{"formula": "platinum tin antimonide Pt₂SnSb", "sg": "P6̄m2, hexagonal", "xc": "r²SCAN", "interband ε_2 at 3 eV": 8.5, "interband ε_2 at 5 eV": 9.8}
{"formula": "ScTaSn intermetallic", "sg": "P4/nmm, tetragonal", "xc": "r²SCAN", "remark": "elastically unstable", "elastic stiffness constant C11 [GPa]": 117, "elastic stiffness constant C12 [GPa]": 135, "elastic stiffness constant C13 [GPa]": 74.8, "elastic stiffness constant C33 [GPa]": 190, "elastic stiffness constant C44 [GPa]": 41.9, "elastic stiffness constant C66 [GPa]": 111}
{"formula": "C₄HCl₂NO₂", "sg": "P2₁/c, monoclinic", "xc": "r2SCAN + SOC", "r²SCAN bandgap including SOC [eV]": 2.37}
{"formula": "strontium lanthanum silicide Sr₃LaSi₈", "sg": "P4̄m2, tetragonal", "xc": "r²SCAN", "atomic volume [Å3/atom]": 22.6}